First-principles data

Compound  Case  Method  Remark  Result
a-GaZnO (Ga:Zn = 5:1)  O atom (neighbours Ga at 1.83 Å (which has 4 O), Ga at 1.87 Å (4 O), Zn at 2.01 Å (4 O); H at 2.13 Å; 2.13 Å from the defect) at interstitial H (charge 0; as H on metal; nearest metals Zn at 1.9 Å, Ga at 1.9 Å, Ga at 2.2 Å, Ga at 2.9 Å and Zn at 2.9 Å)  LAK on r2SCAN geometries  a learned potential made the glass; this form is never the stable one in HSE06  net s spin on the atom (in its PAW sphere) 0.006 electrons; net p spin on the atom (in its PAW sphere) 0.106 electrons
an adlayer of NH on Ni-terminated δ-Ni2Si(100) (axes b < a < c)  1.05 nm² cell  optB88-vdW//rev-vdW-DF2  not checked against measurements; the surface itself rearranges; lies above a mixture of thinner and denser layers in rev-vdW-DF2  mean formation energy per adsorbate (9.6 per nm², against NH3(g) and H2(g)) 0.32 eV
the reaction CHOH* → COH* + H* on Mo(321)  -  rev-vdW-DF2  -  C-H distance in the transition state (breaking bond) 1.41 Å; magnitude of the transition state's imaginary frequency (rigid slab) 570 cm-1; net Bader charge on the adsorbate in the transition state -1.01 e; zero-point correction to the forward barrier -0.14 eV
N-substituted O site in an a-HfO$_{2}$ layer stack contacted by TaN(001) electrodes  2.1 Å from the electrode's outer plane at interface 1, at a site bonded to 3 Hf + 1 Ta, 8.0×10¹³ per cm²  r2SCAN  one site in one model; not checked against measurements  formation energy at the electrode's Fermi level (against N2 molecules and O2 molecules) 2.39 eV
a-SiO$_{2}$ functionalized with OH at 4.1 groups/nm²  surface O atom (bonded to Si, and to Si of the adsorbate; 0.4 Å below the adsorbate-free surface's top heavy atom) beside the adsorbed product of the step O-H* + Si(nPr)Cl3 → O-Si(nPr)Cl2* + HCl, coverage 0.69 per nm²  HSE06 ΔSCF on r2SCAN+rVV10 geometries  its lab check passed, but had no case like this; one small patch, and a learned potential made the glass; the surface is metastable, as it has a lower form; the product may have lower forms  core-level O 1s binding energy (from the vacuum level of the adsorbate-free surface, calibrated to one measured line) 538.17 eV; core-level O 1s binding-energy shift (relative to the substrate's own line) 0.00 eV
gaseous Mo(NtBu)Me⁻  triplet, anion of: (tert-butylimido)(methyl)molybdenum  PBE0-D3(BJ)//ωB97X-D3(BJ)  -  electronic energy of the quintet relative to the triplet 0.17 eV
baddeleyite (ZrO$_{2}$)  Te-for-O substitution, on the O site with 3 Zr neighbours at a mean 2.09 Å, net spin 0 μB at charge 0 and 1 μB at charge -1  HISS  from an extrapolated curve; such barriers missed their lab check, and real ones can be far lower  classical capture barrier from the configuration-coordinate curves (electron capture at charge 0) 0.03 eV; Marcus capture barrier (electron capture at charge 0) 0.04 eV
Si(001)-(2×1):H surface with SB steps of the nonrebonded type, bare only at the reaction site  reaction BH3(g) → BH2* + H* (dissociative adsorption) at two neighbouring atoms of a step's edge (bare Si and bare Si), 4.73 nm² cell  r2SCAN+rVV10  the saddle may be that of another motion  B-Si distance at the transition state (a bond that the reaction forms) 1.99 Å; H-Si distance at the transition state (a bond that the reaction forms) 3.32 Å; B-H distance at the transition state (a bond that the reaction breaks) 1.23 Å; lower bound on the transition state's imaginary frequency 103 cm-1